Calculated properties

| crystal | symmetry | method | remark | heat of formation [eV/atom] | measured |
|---|---|---|---|---|---|
| CaLaSn₆ | P4/mmm | PET-OMAD-S (machine-learned potential) | - | -0.52 | - |
| tetragonal TlS | I4/mcm | WC | doubtful: it includes the strain energy of another functional's geometry | -0.21 | formation enthalpy -52.72 kJ/mol (298 K) |
| ZrWN₂ | P6̄m2 | PW91 | doubtful: it includes the strain energy of another functional's geometry | -1.05 | - |
| MgY₄ScIr₂ | R3̄m | optB88-vdW | doubtful: it includes the strain energy of another functional's geometry | -0.40 | - |
| SnMgO₂ | P4mm | r2SCAN+D3(BJ) | - | -1.96 | - |
| CrMoN₂ | P3̄m1 | PET-OMat-S (machine-learned potential) | - | -0.51 | - |
| MgGeSi2O7 | C2 | PBE | - | -2.41 | - |
| WMoIrAg | Pmm2 | PBE | doubtful: it includes the strain energy of another functional's geometry | 0.23 | - |
| Ba3ZrTi2O9 | Cmm2 | SevenNet-0+D3(BJ) (machine-learned potential) | - | -3.27 | - |
| L11 PtCu | - | MACE-MPA-0 (machine-learned potential) | - | -0.17 | - |
| CoAu₂AgSn₄ | P2/m | PBEsol | - | -0.13 | - |
| ScAlAs₂ | R3m | PET-OMat-S (machine-learned potential) | - | -0.62 | - |
| AgVP₂ | R3̄m | PET-OMat-S (machine-learned potential) | - | -0.17 | - |
| trigonal Ge₂Sb₂Te₅ | - | rVV10 | - | -0.11 | formation enthalpy -96.16 kJ/mol (layered tetradymite-like, 298 K, silver-saturated, extrapolated from 455-505 K, EMF of galvanic cells) |
| HfZr₂VS₈ | P4̄m2 | PBE | - | -1.09 | - |
| Ni₁₂CdAl₃ | P4/mmm | PBEsol | doubtful: it includes the strain energy of another functional's geometry | -0.29 | - |
| ordered NiGe₀.₅Si₀.₅ | P2₁/m | r2SCAN | doubtful: it includes the strain energy of another functional's geometry | -0.37 | - |
| Ag5AuSn2 | Pm | PET-OMat-S (machine-learned potential) | - | -0.04 | - |
| MoReS₄ | P6̄m2 | LDA | - | -0.94 | - |
| HfZr₂SiO₈ | Pmmm | r2SCAN | - | -3.38 | - |
| ordered GeS₀.₅Se₀.₅ | Pm | PET-OMat-S (machine-learned potential) | doubtful: it includes the strain energy of another functional's geometry | -0.23 | - |
| ScGaAlN₃ | Imm2 | revPBE | - | -0.81 | - |
| Ca2MnNbO6 | P21/c | PBE+U | - | -3.01 | - |
| ordered Sc₀.₇₅In₀.₂₅N | R3̄m | LDA | doubtful: it includes the strain energy of another functional's geometry | -1.73 | - |
| HfSnTe₄ | P3m1 | rev-vdW-DF2 | - | -0.44 | - |
| ordered Hf₀.₄Zr₀.₆N | R3̄m | r2SCAN+rVV10+SOC | doubtful: it includes the strain energy of another functional's geometry | -2.00 | - |
| ordered Mg₀.₄Zn₀.₆S | R3m | PBE+D3(BJ) | doubtful: it includes the strain energy of another functional's geometry | -1.11 | - |
| TiMn₃O₆ | R3 | PBE | - | -2.05 | - |
| TaW₃Si₈ | I4/mmm | r2SCAN | doubtful: it includes the strain energy of another functional's geometry | -0.31 | - |
| ScN | P-6m2 | PBE | - | -1.40 | ScN (Fm-3m): formation enthalpy -285 kJ/mol, or -1.48 eV/atom (298 K) |
| MgCdZn₄O₆ | Cm | PBE | - | -1.54 | - |
| Ba₃HfSn₂O₉ | P4/mmm | LAK | doubtful: it includes the strain energy of another functional's geometry | -2.97 | - |